{"compound": "hexagonal HfB2", "method": "DFT (r2SCAN)", "modulus of rigidity (G) [GPa]": 252, "E-modulus [GPa]": 570, "lab value": "shear modulus 223 GPa (ceramic), Young's modulus 500 GPa (AlB2 type)"}
{"compound": "(20-1)-oriented monoclinic Pb5S2Br6 surface", "space_group": "C2/m", "method": "r²SCAN+rVV10", "valence band maximum below the vacuum level [eV]": 6.23}